{"formula": "amorphous In-Ga-Zn oxide (In:Ga:Zn = 1:1:2)", "case": "O atom (neighbours Ga at 1.89 Å (which has 4 O), Zn at 1.99 Å (4 O), In at 2.07 Å (5 O), Zn at 2.29 Å (5 O)), defect-free, quenched sample 1", "xc": "r²SCAN ΔSCF", "remark": "not checked against measurements; a learned potential made the glass", "O 1s chemical shift in binding energy, referenced to the average of all O sites in the defect-free film [eV]": 0.15}
{"formula": "ZB GaN containing titanium dopants on 18.8% of cation sites and compensating cation vacancies at a site fraction of 6.25%", "case": "fully relaxed, single Ga36Ti9N48 SQS", "xc": "DFT (r2SCAN)", "remark": "not checked against measurements", "energy relative to the wurtzite phase [meV per formula unit]": 32.7}
{"formula": "gaseous RuClBr2⁻", "case": "quintet, anion of: dibromochlororuthenium", "xc": "ωB97X-D3(BJ)", "vibrational wavenumber in the harmonic approximation (mode 1 out of 6, lowest first) [cm-1]": 48, "vibrational wavenumber in the harmonic approximation (mode 2 out of 6, lowest first) [cm-1]": 60, "vibrational wavenumber in the harmonic approximation (mode 3 out of 6, lowest first) [cm-1]": 73, "vibrational wavenumber in the harmonic approximation (mode 4 out of 6, lowest first) [cm-1]": 204, "vibrational wavenumber in the harmonic approximation (mode 5 out of 6, lowest first) [cm-1]": 244, "vibrational wavenumber in the harmonic approximation (mode 6 out of 6, lowest first) [cm-1]": 319}
{"formula": "the reaction CH3CH(CH3)NH2* → CH3CH(CH3)NH* + H* on Al/Ni-terminated NiAl(110)", "xc": "r²SCAN+rVV10//rev-vdW-DF2", "remark": "the same calculation in rev-vdW-DF2 missed its lab check", "activation energy from the adsorbed reactant [eV]": 1.12, "TS energy vs. gas-phase reactant [eV]": -0.13}
{"formula": "β-Si3N4", "case": "Ga_{Si}, charge 0, spin 1/2, about Cs symmetry, nucleus: Si with 4 N at 1.72 to 1.77 Å, 1.77 Å from the atom with the most spin, mean of 2 alike", "xc": "r²SCAN on HSE06 geometries", "remark": "the isotropic part lacks core polarization", "isotropic hyperfine constant a(²⁹Si) [MHz]": 23.8, "²⁹Si anisotropic hyperfine parameter b (with A∥ = a + 2b) [MHz]": 0.22}
{"formula": "free-electron attachment to vapor-phase CH3CHF2 releasing one hydrogen atom and leaving CHF2CH2⁻ as a loosely bound adduct of its fragments", "case": "parent molecule: 1,1-difluoroethane", "xc": "B2GP-PLYP-D3(BJ)//ωB97X-D3(BJ)", "remark": "not checked against measurements", "thermodynamic energy threshold E_thr at 0 K [eV]": 2.45}
{"formula": "an isolated pair of neutral Tc and Cd atoms", "case": "lowest electronic state found, classical scattering by the repulsive part of the potential, Tc striking Cd at rest, by laboratory energy", "xc": "scalar-relativistic r²SCAN", "remark": "not checked against measurements", "Sn at 187 eV [eV Å²]": 476, "Sn at 561 eV [eV Å²]": 896, "Sn at 1871 eV [eV Å²]": 1710, "Sn at 5613 eV [eV Å²]": 2810}
{"formula": "normal-density amorphous SiO2 generated by bond switching", "case": "one H2O molecule, in the ring of 7 Si and 7 O forming one cell's limiting constriction, whose centre lies 2.37 Å from the nearest atom of the undistorted network, shortest contact 1.72 Å for H···O", "xc": "r²SCAN+rVV10", "remark": "the glass is a bond-switching model", "site-to-site jump distance across the barrier [Å]": 3.8, "net displacement of the most displaced host atom in the barrier-crossing event [Å]": 0.3, "hopping barrier for that one jump from its shallower minimum, using coarser settings [eV]": 0.42, "energy barrier for that single jump from its lower-energy side at coarser settings [eV]": 0.67}
{"formula": "amorphous InGaZnO4 of low density (5.53 g/cm³)", "case": "O atom (bonded to 3 Ga at 1.84 to 2.06 Å), defect-free, quenched sample 5", "xc": "HSE06 on r²SCAN geometries", "remark": "such values missed their lab check; a learned potential made the glass", "electric quadrupole coupling constant C_Q of the O-17 nucleus [MHz]": 5.00}
{"formula": "Be_Sn in free-standing monolayer 1T-SnS2", "xc": "r²SCAN+rVV10", "remark": "such values missed their lab check", "(−2/0) defect level above the top of the valence band [eV]": 1.85, "(−2/0) defect level below the bottom of the conduction band [eV]": 0.10, "(0/-2) transition level referenced to vacuum [eV]": -5.26}
{"formula": "gas-phase reaction CH2NCCH → CHCNCH + H", "xc": "CCSD(T)//PBE0-D3(BJ)", "298 K enthalpy of reaction [kJ mol⁻¹]": 417.7}
{"formula": "single substitutional Cu impurity in the surface plane of Mo(110)", "xc": "rev-vdW-DF2", "height h of Cu above the top atoms of the bare surface [Å]": -0.02, "off-site relaxation distance of copper [Å]": 0.02, "nearest-neighbor Cu–Mo distance [Å]": 2.67, "net Bader charge of Cu [e]": -0.39, "maximum displacement of the host atoms [Å]": 0.08}
{"formula": "HBr adsorbed on bare monoclinic HfO2(-111)", "case": "coverage 0.76 per nm², intact", "xc": "RPA+rSE@PBEsol//r²SCAN+rVV10", "remark": "not checked against measurements; at best metastable, as a reacted form is lower in r2SCAN+rVV10", "adsorption energy E_ads (negative = exothermic) [eV]": -0.51}
{"formula": "H-passivated Si(111) (one H per top Si atom) in which 7.8 H/nm² have been swapped for F", "case": "removal of one surface atom as SiF(g), 1.15 nm² surface cell", "xc": "r²SCAN+rVV10", "remark": "not checked against measurements; an upper bound", "energy required for removal at the least strongly held site found, any ligands being taken from the surface [eV]": 6.09}
{"formula": "hydrogenated amorphous silicon carbide (SiC:H) with 42% H (modelled as Si40C44H60)", "case": "reaction Si-CH3 + NH3 → Si-NH2 + CH4 of one molecule with one Si-CH3 bond, at one 1.86 Å bond picked for a low product, with the attacked Si bonded to 4 C, and the leaving C to 3 H and 1 Si at angles of 107°, 113° and 114° to the bond", "xc": "PBE0-D3(BJ) on r²SCAN+rVV10 geometries", "remark": "barely checked against measurements; the glass is a bond-switching model; probably about 0.2 eV too low, to judge by coupled cluster on molecules", "ETS (vs. free gas + empty glass) [eV]": 2.93, "activation energy Ea from the lowest-energy pre-reaction state at the bond [eV]": 2.61}
{"formula": "gas-phase DEA reaction SiH3(OAc) + e⁻ → SiH2(OAc)⁻ + H", "xc": "B2GP-PLYP-D3(BJ)//ωB97X-D3(BJ)", "remark": "not checked against measurements", "thermodynamic energy threshold E_thr at 0 K [eV]": 2.31}
{"formula": "acid–base equilibrium [Ru(C5H7O2)(H2O)4]²⁺ ⇌ H⁺ + [Ru(C5H7O2)(OH)(H2O)3]⁺ in aqueous medium", "case": "ligand, in any protonation state: acetylacetonate", "xc": "ωB97M-V/SMD//B3LYP-D4 with 12 explicit outer waters", "remark": "this method missed its lab check; the method's mean absolute error on like measurements is 1.6 log units", "pK_a at 25 °C": 1.7, "standard Gibbs free energy change for the reaction at 25 °C [kJ mol⁻¹]": 10.0}
{"formula": "sapphire (Al2O3)", "case": "Cu_{Al}", "xc": "DD-RSH-CAM", "remark": "the carriers may be the host's own; a charge may not be stable; this method missed its lab check", "highest stable charge state [e]": 2}
{"formula": "cubic Ge", "sg": "Fd-3m, No. 227", "case": "γ-line for a rigid shift of 1/6[11-2] on the (111) plane, glide set, ε⊥ = +3% (tension positive), work against the corresponding fixed normal stress included", "xc": "DFT (r2SCAN)", "remark": "not checked against measurements", "unstable stacking fault energy γ_usf with relaxation only normal to the slip plane [mJ/m²]": 1503, "normalized displacement at the GSFE curve maximum, with atoms relaxed only normal to the fault plane": 0.5, "theoretical shear strength from the maximum slope of the γ-surface slip path, with relaxation only perpendicular to the slip plane [GPa]": 20.36, "generalised stacking fault energy at complete slip, with relaxation restricted to the normal direction [mJ/m²]": 63.7}
{"formula": "gaseous MgH(OiPr)", "case": "name: hydrido(isopropoxo)magnesium", "xc": "ωB97X-D3(BJ)", "Mg–H distance (center to ligand) [Å]": 1.691, "Mg–O distance [Å]": 1.768, "bond angle ∠(H–Mg–O) [deg]": 179}
{"formula": "one rhodium atom adsorbed on a graphene sheet", "xc": "transition-state theory on r²SCAN+rVV10", "remark": "this method missed its lab check on barriers; only a scale, as the barrier is under 3 kT", "single-path hopping rate in the most favorable direction at 250 °C [s⁻¹]": 9.9e+10, "single-path hopping rate in the most favorable direction at 400 °C [s⁻¹]": 1.8e+11}
{"formula": "gas-phase reaction InCl2(Me-amd) → InCl(Me-amd) + Cl", "case": "Me-amd: N,N'-dimethylacetamidinato", "xc": "a collision-limit estimate on ωB97M-V//PBE0-D3(BJ)", "remark": "not checked against measurements", "log10(k∞,max/s⁻¹) at 200 °C": -26.9, "log10(k∞,max/s⁻¹) at 300 °C": -19.2, "log10(k∞,max/s⁻¹) at 400 °C": -13.8}
{"formula": "Ag(CN)3²⁻ ion in water solution", "case": "trigonal planar, singlet, ligand bound by 3 C; ligand, in any protonation state: cyanide", "xc": "ωB97M-V/SMD//B3LYP-D4 with no outer waters", "orbital energy of the HOMO [eV]": -9.067, "orbital energy of the possibly diffuse LUMO [eV]": 1.199, "continuum-model energy of solvation [kJ mol⁻¹]": -678.5, "magnitude of the dipole moment with the center of mass as origin [D]": 0.14}
{"formula": "gaseous Ta(NtBu)Cl3", "xc": "PBE0-D3(BJ)", "dipole moment [D]": 2.11, "HOMO energy, E_HOMO [eV]": -7.88, "calculated frontier orbital energy gap [eV]": 5.84, "zero-point vibrational correction [kJ mol⁻¹]": 342.4, "S⦵(298 K) [J/(mol K)]": 477, "harmonic IR peak position of the most intense band [cm-1]": 1346}
{"formula": "wurtzite GaN", "sg": "P63mc", "case": "Ca on Ga's site next to P on N's site, charge +1, C1 symmetry, local vibrational mode: the highest of 3, in a phonon gap", "xc": "HSE06 at r²SCAN's lattice", "remark": "its lab check passed, but had no case like this", "harmonic vibrational wavenumber [cm-1]": 498}
{"formula": "LaCl3(10-10) surface", "case": "reaction La(TMEDA)* + 3 Cl* → La vacancy + LaCl3(TMEDA)(g) (TMEDA = tetramethylethylenediamine) at a top La atom (originally bonded to 8 Cl), 1.96 nm² surface cell", "xc": "HSE06-D3(BJ)//r²SCAN+rVV10", "remark": "not checked against measurements; a state may be metastable", "energy to desorb the etch product [eV]": 4.18}
{"formula": "polar orthorhombic (Pca21) HfO2 with Ti on 6.25% of the cation sites", "case": "(111) film at -1% biaxial strain, one quasi-random Hf30Ti2O64 cell, uniform polarization reversal with the polar and spacer layers swapping roles", "xc": "DFT (LDA)", "remark": "not checked against measurements", "polarization reversal barrier [meV per formula unit]": 96.4, "energy of the switched state referenced to the as-built state, dopants staying on the same sites [meV per formula unit]": 0.0, "Ps = ΔP/2 along the c axis [μC/cm2]": 59.9}
{"formula": "the gas-phase reaction ZnMe(GeH3) → ZnMe + GeH3", "xc": "a collision-limit estimate on ωB97M(2)//PBE0-D3(BJ)", "remark": "not checked against measurements", "log10(k∞,max/s⁻¹) at 200 °C": -14.3, "log10(k∞,max/s⁻¹) at 300 °C": -8.8, "log10(k∞,max/s⁻¹) at 400 °C": -4.9}
{"formula": "gas-phase TS for protolytic formation of PtClI(CO)2 from PtCl2(CO)2 and HI with release of HCl", "case": "singlet pathway", "xc": "ωB97X-D3(BJ)", "interatomic distance R(H-Cl) of the incipient bond [Å]": 1.53, "H–Cl Mayer bond order (forming bond)": 0.47}
{"formula": "cyclo[CH(SiCl)CHCHCHCH](ad) → C5H5(ad) + SiCl(ad) step on the Si termination of C49-TiSi2(021) (unit cell with a < c < b)", "xc": "RPBE//rev-vdW-DF2", "activation energy from the adsorbed reactant [eV]": 0.61}
{"formula": "Ruddlesden-Popper Sr3Hf2O7", "case": "(001) film at -2% biaxial strain, space group C2/c", "xc": "DFT-PBEsol", "remark": "not checked against measurements", "strain energy referenced to the fully relaxed, stress-free cell [meV per formula unit]": 90.5, "average biaxial stress (+ tensile, − compressive) [GPa]": -3.2}
{"formula": "tetragonal Ti2N", "sg": "P42/mnm, No. 136", "case": "tin hopping between interstitial positions", "xc": "PBEsol on r²SCAN geometries", "remark": "not checked against measurements", "migration energy along [001] [eV]": 0.63, "3D migration barrier [eV]": 2.30, "E_sol of Sn at the highest saddle point (μ_Sn = E_bulk) [eV]": 6.73}